[ωB97M-V//ωB97X-D3(BJ)] the gas-phase dissociative electron attachment e⁻ + Rh(OAc)3 → Rh(OAc)2⁻ + OAc (remark: not checked against measurements): thermochemical threshold energy at 0 K = 1.31 eV
[ωB97M-V//ωB97X-D3(BJ)] WClBr3 + Br⁻ channel of DEA to gaseous WClBr4 (remark: not checked against measurements): thermochemical threshold energy at 0 K = -1.39 eV
[r²SCAN-D4//ωB97X-D3(BJ)] gas-phase dissociative ionization e⁻ + ZrCl2(OiPr) → ZrCl(OiPr)⁺ + Cl + 2 e⁻ (remark: not checked against measurements): thermochemical threshold energy at 0 K = 11.65 eV
[B2GP-PLYP-D3(BJ)//ωB97X-D3(BJ)] gas-phase dissociative ionization e⁻ + InCl2(NHtBu) → InCl2⁺ + NHtBu + 2 e⁻ (remark: not checked against measurements): thermochemical threshold energy at 0 K = 10.90 eV
[ωB97M-V//ωB97X-D3(BJ)] gas-phase dissociative electron attachment e⁻ + Ni(dmap) → Ni⁻ + dmap, dmap: 1-dimethylamino-2-propoxo (remark: not checked against measurements; the double hybrid and the other functionals disagree): thermochemical threshold energy at 0 K = 2.69 eV
[PBE0-D3(BJ)//ωB97X-D3(BJ)] gas-phase dissociative ionization e⁻ + GeMe3(SiMe3) → GeMe3 + SiMe3⁺ + 2 e⁻ (remark: not checked against measurements): thermochemical threshold energy at 0 K = 9.39 eV
[r²SCAN-D4//ωB97X-D3(BJ)] the gas-phase dissociative electron attachment e⁻ + IrCl(PF3) → Ir(PF3) + Cl⁻ (remark: not checked against measurements): thermochemical threshold energy at 0 K = -0.07 eV
[r²SCAN-D4//ωB97X-D3(BJ)] gas-phase dissociative ionization e⁻ + CoCp → Co⁺ + Cp + 2 e⁻ (remark: not checked against measurements): thermochemical threshold energy at 0 K = 10.84 eV
[CCSD(T)//ωB97X-D3(BJ)] gas-phase dissociative ionization e⁻ + MoMe → Mo + CH3⁺ + 2 e⁻ (remark: not checked against measurements): thermochemical threshold energy at 0 K = 11.84 eV
[CCSD(T)//ωB97X-D3(BJ)] the gas-phase dissociative ionization e⁻ + SiF(OEt) → Si(OEt) + F⁺ + 2 e⁻ (remark: not checked against measurements): thermochemical threshold energy at 0 K = 23.84 eV
[r²SCAN-D4//ωB97X-D3(BJ)] gas-phase dissociative electron attachment e⁻ + Si(NMe2)(OMe)2 → Si(NMe2)(OMe) + OCH3⁻ (remark: not checked against measurements): thermochemical threshold energy at 0 K = 1.41 eV
[r²SCAN-D4//ωB97X-D3(BJ)] gas-phase dissociative ionization e⁻ + Si(NH2)(NMe2) → Si(NH2)⁺ + NMe2 + 2 e⁻ (remark: not checked against measurements): thermochemical threshold energy at 0 K = 10.50 eV
[PBE0-D3(BJ)//ωB97X-D3(BJ)] gas-phase dissociative ionization e⁻ + MoCl2(NMe2) → MoCl2 + NMe2⁺ + 2 e⁻ (remark: not checked against measurements; a ground state's spin is unsure; the ion is taken intact, though it has a lower isomer): thermochemical threshold energy at 0 K = 12.01 eV
[r²SCAN-D4//ωB97X-D3(BJ)] the gas-phase dissociative ionization e⁻ + AlCl3(OH2) → AlCl2(OH2)⁺ + Cl + 2 e⁻ (remark: not checked against measurements): thermochemical threshold energy at 0 K = 11.56 eV
[B2GP-PLYP-D3(BJ)//ωB97X-D3(BJ)] fragmentation of gaseous WF5(OH) into WF5 and OH⁻ upon electron capture (remark: not checked against measurements): thermochemical threshold energy at 0 K = 2.45 eV
[r²SCAN-D4//ωB97X-D3(BJ)] gas-phase dissociative ionization e⁻ + GaH2(OtBu) → GaH(OtBu) + H⁺ + 2 e⁻ (remark: not checked against measurements): thermochemical threshold energy at 0 K = 16.80 eV
[CCSD(T)//ωB97X-D3(BJ)] dissociative electron ionisation of an isolated CF3SO3H molecule into SO2(OH)⁺, neutral CF3 and 2 outgoing electrons, parent molecule: trifluoromethanesulfonic acid (remark: not checked against measurements): thermochemical threshold energy at 0 K = 12.46 eV
[r²SCAN-D4//ωB97X-D3(BJ)] WCl + O⁻ channel of DEA to gaseous WOCl (remark: not checked against measurements): thermochemical threshold energy at 0 K = 6.17 eV
[B2GP-PLYP-D3(BJ)//ωB97X-D3(BJ)] gas-phase dissociative electron attachment e⁻ + ReO(OMe) → Re(OMe) + O⁻ (remark: not checked against measurements): thermochemical threshold energy at 0 K = 5.87 eV
[PBE0-D3(BJ)//ωB97X-D3(BJ)] the gas-phase dissociative ionization e⁻ + Ti(OEt)4 → Ti(OEt)3⁺ + OEt + 2 e⁻ (remark: not checked against measurements; a structure keeps a stray imaginary mode): thermochemical threshold energy at 0 K = 10.28 eV
[r²SCAN-D4//ωB97X-D3(BJ)] gas-phase ion-pair formation e⁻ + HfMeCl → HfMe⁺ + Cl⁻ + e⁻ (remark: not checked against measurements): thermochemical threshold energy at 0 K = 8.05 eV
[B2GP-PLYP-D3(BJ)//ωB97X-D3(BJ)] gas-phase dissociative ionization e⁻ + Me2NNH2 → NMe2 + NH2⁺ + 2 e⁻, parent molecule: 1,1-dimethylhydrazine (remark: this method's mean absolute error is over its lab check's limit): thermochemical threshold energy at 0 K = 13.57 eV
[CCSD(T)//ωB97X-D3(BJ)] dissociative (e,2e) reaction of gas-phase InFBr leading to neutral InBr and the F⁺ ion (remark: not checked against measurements): thermochemical threshold energy at 0 K = 20.05 eV
[ωB97M-V//ωB97X-D3(BJ)] WH2 + H⁻ channel of DEA to gaseous WH3 (remark: not checked against measurements): thermochemical threshold energy at 0 K = 2.17 eV